compound  symmetry  theory  result
Ba3Ca2Mg2Au4  P-3m1  DFT-r2SCAN  absorption of a small sphere in water (400 to 700 nm) 56 μm²/μm³; absorption of a small sphere in water (700 to 1350 nm) 5.3 μm²/μm³
NbVO4  I41md  r2SCAN+U  mean spins with what they induce (V) 2 μB
Mn2Rh9Zn  P4/mmm  DFT-r2SCAN  energy of formation -0.19 eV per atom
Ba3In2TeO9  P-3m1  DFT-r2SCAN  shear modulus 74.6 GPa; Young's modulus 188 GPa; Poisson ratio 0.26; density 6.96 g/cm³; hydrostatic bulk modulus 133 GPa; universal anisotropy index 0.04
LaHfNbIr2  I-4m2  DFT-r2SCAN  colour CIELAB (L*) 77; colour CIELAB (a*) -2; colour CIELAB (b*) 9; colour CIELAB (C*) 9
NaV5Te8  Cm  r2SCAN+rVV10  volume 25.8 Å³ per atom
sillenite Bi12CoO20  -  r2SCAN+U  electrons per atom (filled shells, O 2p) 5.0; band centre from the valence band top (filled shells, O 2p) -2.50 eV
ScPt2ZnGa2  P-3m1  DFT-r2SCAN  permittivity at 633 nm (ε1) -3.9; permittivity at 633 nm (ε2) 13
Nb3O7F  Cmmm  DFT-r2SCAN  mean electron mass 0.56 electron masses
NiCu3  R-3m  DFT-r2SCAN  states at the Fermi level per eV per atom of its element (Ni 3d) 0.87; states at the Fermi level per eV per atom of its element (Cu 3d) 0.098
SrCaAgZn  F-43m  DFT-r2SCAN  nearest neighbours (Ca–Ag) 3.28 Å; nearest neighbours (Sr–Ag) 3.28 Å; nearest neighbours (Sr–Zn) 3.28 Å
Ba6La2Fe4O15  Cc  r2SCAN+U  calculated least direct gap 2.80 eV
Y3Ni2AuIn3  P-62m  DFT-r2SCAN  states at the Fermi level 0.57 per eV per atom
Hf2BBi  R-3m  DFT-r2SCAN  volume 19.4 Å³ per atom
Am2(C2O4)3·6H2O  P-1  r2SCAN+rVV10  electrons per atom (filled shells, Am 6d) 1.1; band centre from the valence band top (filled shells, Am 6d) -5.80 eV; electrons per atom (filled shells, Am 5f) 6.1; band centre from the valence band top (filled shells, Am 5f) -0.57 eV; electrons per atom (filled shells, H 1s) 0.4; band centre from the valence band top (filled shells, H 1s) -8.58 eV
La6RuIr2Pt  R3  DFT-r2SCAN  states at the Fermi level per eV per atom of its element (La 5d) 0.43; states at the Fermi level per eV per atom of its element (La 4f) 0.046; states at the Fermi level per eV per atom of its element (Ru 4d) 0.20; states at the Fermi level per eV per atom of its element (Ir 5d) 0.12; states at the Fermi level per eV per atom of its element (Pt 5d) 0.071